Simulation summary

formula; space group; system; theory; remark; result; measured
ordered RbCd0.5Zn0.5F3; Fm-3m; -; PBEsol; without LO-TO splitting; highest zone-center phonon 497 cm⁻¹; -
MgHfIrGa; F-43m; -; LDA; -; "density of states within about 0.2 eV of the Fermi level 0.397 states/eV per atom; mean Fermi velocity 4.524 10⁵ m/s"; -
Mn2CoSn; F-43m; +2% biaxial strain in the (111) plane, other dimensions held; MACE-MPA-0 (machine-learned potential); without LO-TO splitting; highest zone-center phonon 197 cm⁻¹; -
NaTaOCl4; C2; -1.6% biaxial strain in the (100) plane; rVV10; without LO-TO splitting; highest zone-center phonon 551 cm⁻¹; -
ZnSiO3; Amm2; -; PBEsol; -; electron effective mass 0.41 electron masses; -
CoFI; P2_1/m; -; HISS; -; calculated band gap 3.1 eV; -
ordered MgS0.25Se0.5Te0.25; Pmm2; -; MS0; -; volume 27 Å³ per atom; -
ordered Si0.625Ge0.375; P1; -; PET-OMat-S (machine-learned potential); -; formation energy 0.2 eV per atom; -
GeSe; R-3m; -; r²SCAN+rVV10; doubtful: the gap is so narrow that the bands may be crossed or inverted; calculated band gap 0.1 eV; GeSe (orthorhombic): band gap = 1.2 eV (approximate value)
SrPtGe3; I4mm; -; PET-MAD-S 1.6 (machine-learned potential); without LO-TO splitting; highest zone-center phonon 216 cm⁻¹; -
GeSH2; Cm; -; rVV10; -; calculated smallest direct gap 2.535 eV; -
In3N2; C2/m; -; HSE06+D3(BJ); -; calculated band gap 0.0 eV; -
InSbSe3; Cmc2_1; -1.5% uniaxial strain along [100]; rVV10; -; volume 28 Å³ per atom; -
BaSrCaFeSe6; F-43m; -; vdW-DF-cx; -; "density of states within about 0.2 eV of the Fermi level 0.853 states/eV per atom; spin polarisation near the Fermi level -43.66 %; largest spin moment on one atom 2.058 μB"; -
Sc3HfZr2Ni6; C2/m; -1% biaxial strain in the (001) plane; HISS; -; "density of states within about 0.4 eV of the Fermi level 0.472 states/eV per atom; energy relative to the unstrained cell 1.845 meV/atom; mean in-plane stress, positive in tension -1.804 GPa"; -
Hf2TiSe6; R-3; -; LDA; -; formation energy -1.3 eV per atom; -